Simulation summary

## Ti2Ni4CdGa [P4/mmm]
PBEsol results
formation energy: -0.28 eV/atom

## Ge2H6O2S [No. 63]
rVV10 results
reciprocal of the direction-averaged inverse hole effective mass: 1.183 m_0
GH: 3.77 GPa
Young's modulus (Voigt–Reuss–Hill average): 10.00 GPa
Poisson's ratio (Voigt–Reuss–Hill average): 0.327

## W2MoS4Te2 [No. 8], +2% uniaxial deformation along [010], cell otherwise fixed
rev-vdW-DF2 results
remark: doubtful
average electron effective mass: 0.71 m_0

## Cu2PbS3 [No. 9]
PBEsol results
mass per unit volume: 5.790 g cm⁻³
average nearest-neighbor distance ⟨dNN⟩: 2.315 Å
unit-cell edge length a: 6.750 Å
length of lattice vector b: 11.64 Å
cell length c: 6.675 Å
∠(a, c) of the conventional cell: 109.7 degrees

## FePt2 [I41/amd], no spin
rMS-RPBEl results
remark: doubtful: it includes the strain energy of another functional's geometry
ΔE relative to the FM-initialized calculation: 1169 meV per Fe atom

## Pb3Cu2O5 [Immm]
TM results
DOS within ~0.2 eV of EF: 0.246 states/eV per atom

## Na2CuSnCl6 [No. 146], 1 GPa
HSE06 results
DOS within ~0.2 eV of EF: 0.177 states/eV per atom

## Rb2PdPtO4 [No. 38], -1.2% (100) biaxial strain
PBEsol+DMFT results
largest screened d-shell local moment in the paramagnetic phase: 0.075 μ_B
largest instantaneous d-shell moment m_inst: 0.909 μ_B
quasiparticle mass enhancement factor m*/mb: 1.008

## NbAu2 [No. 227]
r²SCAN results
bulk modulus K: 178 GPa

## CrS [No. 194]
r²SCAN results
remark: not the ground state
DOS within ~0.2 eV of EF: 0.421 states/eV per atom
spin polarization near EF: 75.67 %
GH: 24.28 GPa
Young's modulus (Voigt–Reuss–Hill average): 66.18 GPa
C11: 116.0 GPa
C12: 79.02 GPa

## Ti3NbRu3Co [No. 99]
PBEsol results
mean atomic volume: 14.1 Å³ per atom

## ScSbS [No. 129]
HSE06 results
remark: doubtful: the k-mesh, or the interpolation on it, may be too coarse
DOS within ~0.2 eV of EF: 0.056 states/eV per atom

## YMnPdGe2 [No. 119]
r²SCAN results
DOS within ~0.2 eV of EF: 0.332 states/eV per atom
spin polarization near EF: -2.23 %
maximum site-projected spin moment: 3.636 μ_B

## La4ScSbSe2 [No. 10]
PBEsol results
DOS within ~0.2 eV of EF: 1.165 states/eV per atom
GH: 20.91 GPa
Young's modulus (Voigt–Reuss–Hill average): 55.44 GPa
Poisson's ratio (Voigt–Reuss–Hill average): 0.326
polycrystalline longitudinal elastic wave velocity vl: 3.620 km s⁻¹
isotropic aggregate VS: 1.841 km s⁻¹

## TiAl3 [No. 225]
AM05+SOC results
DOS within ~0.2 eV of EF: 1.054 states/eV per atom

## Cd2TeSO8 [No. 115], 1 GPa
DD-PBE0 results
remark: doubtful: the cell may not be fully relaxed
computed VBM–CBM gap: 6.87 eV